DFT results

| crystal | space group | method | result |
|---|---|---|---|
| tetragonal Ga₂CuNiLa | P4/nmm, no. 129 | DFT-r2SCAN | interband contribution to ε2 at 0.5 eV 73; interband contribution to ε2 at 0.75 eV 47; interband contribution to ε2 at 1 eV 35; interband contribution to ε2 at 1.25 eV 24; interband contribution to ε2 at 1.5 eV 20; interband contribution to ε2 at 2 eV 12 |
| Ti3Sn | I4/mmm | DFT-r2SCAN | interband contribution to ε2 at 3 eV 14; interband contribution to ε2 at 5 eV 7.7 |
| orthorhombic Sn₃AgSe₄ | Cmmm, no. 65 | r2SCAN+rVV10 | interband contribution to ε2 at 0.5 eV 19; interband contribution to ε2 at 0.75 eV 12; interband contribution to ε2 at 1 eV 10; interband contribution to ε2 at 1.25 eV 12; interband contribution to ε2 at 1.5 eV 17; interband contribution to ε2 at 2 eV 22 |
| tetragonal Ru₄NiSc₅ | P4/mmm, no. 123 | DFT-r2SCAN | interband contribution to ε2 at 3 eV 13; interband contribution to ε2 at 5 eV 12 |
| La2AgIn8 | P4/mmm | DFT-r2SCAN | interband contribution to ε2 at 3 eV 9.0; interband contribution to ε2 at 5 eV 5.9 |
| Ba2Au4Ga3Bi | P-4m2 | DFT-r2SCAN | interband contribution to ε2 at 0.5 eV 95; interband contribution to ε2 at 0.75 eV 56; interband contribution to ε2 at 1 eV 33; interband contribution to ε2 at 1.25 eV 26; interband contribution to ε2 at 1.5 eV 23; interband contribution to ε2 at 2 eV 19 |
| tetragonal Pd₃Zr₂Mg | P4/mmm, no. 123 | DFT-r2SCAN | interband contribution to ε2 at 3 eV 6.8; interband contribution to ε2 at 5 eV 11 |
| monoclinic Sc₆CuSe₃S₂ | C2/m, no. 12 | DFT-r2SCAN | interband contribution to ε2 at 0.5 eV 37; interband contribution to ε2 at 0.75 eV 35; interband contribution to ε2 at 1 eV 28; interband contribution to ε2 at 1.25 eV 21; interband contribution to ε2 at 1.5 eV 14; interband contribution to ε2 at 2 eV 7.9 |